Simulation summary

[PBEsol] ZnHgMg2Te4 (#8): hole effective mass (harmonic mean over directions) = 0.280 m_e, G_Hill = 13.65 GPa, E_VRH = 36.79 GPa
[PBEsol+D3(BJ)] Ge2N2O (#44), +3% uniaxial strain along [010]: hole effective mass (harmonic mean over directions) = 1.488 m_e, total energy per atom referenced to zero strain = 4.721 meV per atom, σ_uniaxial (tensile > 0) = 3.892 GPa
[LDA] Mo4SeTe7 (#6): hole effective mass (harmonic mean over directions) = 1.798 m_e
[revPBE] HfMgK2O4 (#12) (remark: doubtful): hole effective mass (harmonic mean over directions) = 2.120 m_e
[PBEsol+D3(BJ)] CaC2-type barium peroxide, +5.4% shear strain between [001] and [100]: hole effective mass (harmonic mean over directions) = 3.052 m_e
[r2SCAN+rVV10] PZT 50/50 (#25), +2.4% biaxial strain in the (010) plane, other dimensions held (remark: doubtful): hole effective mass (harmonic mean over directions) = 0.631 m_e
[PBEsol] CsBrF (#139), +1.5% biaxial strain in the (001) plane, other dimensions held (remark: doubtful): hole effective mass (harmonic mean over directions) = 2.895 m_e
[PBE+D3(BJ)] WS3 (P-421m), at 0.5 GPa: hole effective mass (harmonic mean over directions) = 0.842 m_e